First-principles data

Crystal, System, Method, Remark, Result
underdense amorphous InGaZnO4 of density 5.53 g/cm³, "O atom (bonded to 2 In, 1 Ga and 1 Zn; 2.99 Å from the defect) at an O vacancy holding one H (charge -1; as H on metal; the missing O was bonded to 1 In, 1 Ga and 1 Zn; nearest metals Ga at 1.8 Å, Zn at 1.9 Å, In at 2.6 Å, Ga at 2.8 Å and Ga at 3.4 Å)", LAK on r2SCAN geometries, "such values missed their lab check; a learned potential made the glass; metals trap two of the electrons, and in HSE06 such forms are almost never as stable as charge +1", C_Q (e²qQ/h) of ¹⁷O -2.07 MHz
a-InGaZnO (In:Ga:Zn = 1:3:2), "O atom (bonded to 2 In, 1 Ga and 1 Zn; 2.96 Å from the defect) at interstitial H (charge -1; as H on metal; nearest metals Zn at 1.7 Å, Zn at 1.7 Å, Zn at 2.4 Å, Zn at 3.1 Å and In at 3.1 Å)", HSE06 on r2SCAN geometries, such values missed their lab check; a learned potential made the glass; usually not the lowest form at this charge, C_Q (e²qQ/h) of ¹⁷O -2.27 MHz
a-InGaZnO (In:Ga:Zn = 5:1:3), "O atom (bonded to 2 In and 3 Zn at 1.96 to 2.37 Å), quenched structure 2, no defects", r²SCAN, such values missed their lab check; a learned potential made the glass, C_Q (e²qQ/h) of ¹⁷O 1.33 MHz; η (EFG) 0.82
a-InGaZnO (In:Ga:Zn = 5:1:6), "O atom (bonded to 1 In and 2 Zn; to 1 In and 3 Zn without the defect; 2.29 Å from the defect) at interstitial H (charge -1; as a hydroxyl; nearest metals Zn at 2.4 Å, Zn at 2.5 Å, In at 2.5 Å, Zn at 2.5 Å and In at 2.9 Å)", LAK on r2SCAN geometries, "such values missed their lab check; a learned potential made the glass; metals trap two of the electrons, and in HSE06 such forms are almost never as stable as charge +1; includes a lasting rearrangement of the glass", C_Q (e²qQ/h) of ¹⁷O 3.29 MHz